[r2SCAN] Bi8 In4 Nb3 O28 Re1 in P1, triclinic (remark: the magnetic order is undecided): site magnetic moment (max.) = 0.78 Bohr magnetons, μ_0M = 0.04 T, energy advantage of parallel spin alignment over the best alternative arrangement = 0.0 meV per magnetic atom
[r2SCAN] Gd1 Na1 Se2 in R-3m, rhombohedral: site magnetic moment (max.) = 6.99 Bohr magnetons, μ_0M = 0.00 T, energy advantage of parallel spin alignment over the best alternative arrangement = -2 meV per magnetic atom
[r2SCAN+rVV10] Se8 Sn1 Ti4 in R-3m, rhombohedral (remark: the magnetic order is undecided): site magnetic moment (max.) = 0.53 Bohr magnetons, μ_0M = 0.07 T, magnitude of the spin polarisation of the Fermi-level density of states = 75 %, energy advantage of parallel spin alignment over the best alternative arrangement = 2 meV per magnetic atom
[r2SCAN] Y2N in P-3m1: site magnetic moment (max.) = 0.13 Bohr magnetons, μ_0M = 0.00 T, magnitude of the spin polarisation of the Fermi-level density of states = 0.00 %
[r2SCAN] Ni15 O16 in R-3m, rhombohedral (remark: the magnetic order is undecided): site magnetic moment (max.) = 1.59 Bohr magnetons, μ_0M = 0.00 T, magnitude of the spin polarisation of the Fermi-level density of states = 100 %, energy advantage of parallel spin alignment over the best alternative arrangement = -127 meV per magnetic atom
[r2SCAN+U] Y3VO6 in R-3 (remark: the magnetic order is undecided): site magnetic moment (max.) = 1.59 Bohr magnetons, μ_0M = 0.17 T, energy advantage of parallel spin alignment over the best alternative arrangement = 0.0 meV per magnetic atom
[r2SCAN] Ba1 Gd2 Mg1 O5 in P4/mbm, tetragonal: site magnetic moment (max.) = 6.85 Bohr magnetons, μ_0M = 0.00 T, energy advantage of parallel spin alignment over the best alternative arrangement = -3 meV per magnetic atom
[r2SCAN+U] O4 Sn1 V1 in P-1, triclinic (remark: the magnetic order is undecided): site magnetic moment (max.) = 0.81 Bohr magnetons, μ_0M = 0.18 T
[r2SCAN+U] Ca8 Mo15 Nb1 O32 in C2/m, monoclinic: site magnetic moment (max.) = 1.77 Bohr magnetons, μ_0M = 0.11 T
[r2SCAN+U] antipovite (Cu5O2(PO4)2): site magnetic moment (max.) = 0.70 Bohr magnetons, μ_0M = 0.00 T, energy advantage of parallel spin alignment over the best alternative arrangement = -16 meV per magnetic atom
[r2SCAN] Bi8 O28 Pd1 Si7 in P1, triclinic (remark: the magnetic order is undecided): site magnetic moment (max.) = 0.60 Bohr magnetons, μ_0M = 0.04 T, energy advantage of parallel spin alignment over the best alternative arrangement = 0.0 meV per magnetic atom
[r2SCAN] Mo1 N32 Sr32 V7 in P1, triclinic: site magnetic moment (max.) = 0.03 Bohr magnetons, μ_0M = 0.01 T
[r2SCAN] V2CdC in P63/mmc (remark: the magnetic order is undecided): site magnetic moment (max.) = 0.08 Bohr magnetons, μ_0M = 0.04 T, magnitude of the spin polarisation of the Fermi-level density of states = 18 %, energy advantage of parallel spin alignment over the best alternative arrangement = 1 meV per magnetic atom
[r2SCAN+rVV10] Li6V2O7 in C2/c: site magnetic moment (max.) = 0.76 Bohr magnetons, μ_0M = 0.18 T, energy advantage of parallel spin alignment over the best alternative arrangement = 2 meV per magnetic atom
[r2SCAN+U] B16 Ni7 O32 Pb1 in C2, monoclinic: site magnetic moment (max.) = 1.73 Bohr magnetons, μ_0M = 0.05 T, energy advantage of parallel spin alignment over the best alternative arrangement = -5 meV per magnetic atom
[r2SCAN] Mo4 Na4 O16 U1 in I41/a, tetragonal: site magnetic moment (max.) = 1.69 Bohr magnetons, μ_0M = 0.00 T, energy advantage of parallel spin alignment over the best alternative arrangement = -12 meV per magnetic atom
[r2SCAN+rVV10] YHf2In4 in I4/mmm (remark: the magnetic order is undecided): site magnetic moment (max.) = 0.30 Bohr magnetons, μ_0M = 0.03 T, magnitude of the spin polarisation of the Fermi-level density of states = 11 %, energy advantage of parallel spin alignment over the best alternative arrangement = 1 meV per magnetic atom
[r2SCAN+rVV10] Cd8 Co1 Te32 Zn23 in P-42m, tetragonal: site magnetic moment (max.) = 2.34 Bohr magnetons, μ_0M = 0.00 T, energy advantage of parallel spin alignment over the best alternative arrangement = -4 meV per magnetic atom
[r2SCANh] Cu1 In16 O32 Zn7 in P-43m, cubic (remark: the magnetic order is undecided): site magnetic moment (max.) = 0.77 Bohr magnetons, μ_0M = 0.02 T
[r2SCAN+rVV10] Ca1 F6 Mn2 in P42/mnm, tetragonal: site magnetic moment (max.) = 4.22 Bohr magnetons, μ_0M = 0.00 T, energy advantage of parallel spin alignment over the best alternative arrangement = -21 meV per magnetic atom
[r2SCAN] Ca1 O3 Ru1 in Pnma, orthorhombic: site magnetic moment (max.) = 1.14 Bohr magnetons, μ_0M = 0.41 T, magnitude of the spin polarisation of the Fermi-level density of states = 100 %, energy advantage of parallel spin alignment over the best alternative arrangement = 36 meV per magnetic atom
[r2SCAN] Y3Pd(PO4)4 in P1 (remark: the magnetic order is undecided): site magnetic moment (max.) = 0.59 Bohr magnetons, μ_0M = 0.04 T, energy advantage of parallel spin alignment over the best alternative arrangement = 0.0 meV per magnetic atom
[r2SCAN+U] NiSeO4 in Cmcm: site magnetic moment (max.) = 1.72 Bohr magnetons, μ_0M = 0.00 T, energy advantage of parallel spin alignment over the best alternative arrangement = -12 meV per magnetic atom
[HSE06] Fe2 Se3 V1 in P21/c, monoclinic: site magnetic moment (max.) = 3.39 Bohr magnetons, μ_0M = 0.00 T, energy advantage of parallel spin alignment over the best alternative arrangement = -282 meV per magnetic atom
[r2SCAN] La3 Si2 in P4/mbm, tetragonal (remark: the magnetic order is undecided): site magnetic moment (max.) = 0.12 Bohr magnetons, μ_0M = 0.06 T, magnitude of the spin polarisation of the Fermi-level density of states = 33 %, energy advantage of parallel spin alignment over the best alternative arrangement = 4 meV per magnetic atom
[r2SCAN] Co2 Hf2 Si3 Ti1 in Cmcm, orthorhombic (remark: the magnetic order is undecided): site magnetic moment (max.) = 0.71 Bohr magnetons, μ_0M = 0.00 T, magnitude of the spin polarisation of the Fermi-level density of states = 0.00 %, energy advantage of parallel spin alignment over the best alternative arrangement = -1 meV per magnetic atom
[r2SCAN+U] O7 P2 V1 in P21, monoclinic (remark: the magnetic order is undecided): site magnetic moment (max.) = 0.82 Bohr magnetons, μ_0M = 0.09 T, energy advantage of parallel spin alignment over the best alternative arrangement = 0.0 meV per magnetic atom
[r2SCAN] LiFeAs in P4/nmm: site magnetic moment (max.) = 2.82 Bohr magnetons, μ_0M = 0.00 T, magnitude of the spin polarisation of the Fermi-level density of states = 0.00 %, energy advantage of parallel spin alignment over the best alternative arrangement = -121 meV per magnetic atom
[HSE06] Ca1 Cr7 Mn16 O32 in P1, triclinic (remark: the magnetic order is undecided): site magnetic moment (max.) = 4.07 Bohr magnetons, μ_0M = 0.08 T, energy advantage of parallel spin alignment over the best alternative arrangement = -39 meV per magnetic atom
[r2SCAN] Cr1 Fe1 O6 Y2 in P21/c, monoclinic: site magnetic moment (max.) = 3.86 Bohr magnetons, μ_0M = 0.21 T, energy advantage of parallel spin alignment over the best alternative arrangement = -77 meV per magnetic atom
[r2SCAN] Fe3 Zr1 in P63/mmc, hexagonal: site magnetic moment (max.) = 2.57 Bohr magnetons, μ_0M = 1.32 T, magnitude of the spin polarisation of the Fermi-level density of states = 68 %
[r2SCAN] KGdMo2O8 in Pbcn (remark: the magnetic order is undecided): site magnetic moment (max.) = 6.87 Bohr magnetons, μ_0M = 0.00 T, energy advantage of parallel spin alignment over the best alternative arrangement = 0.0 meV per magnetic atom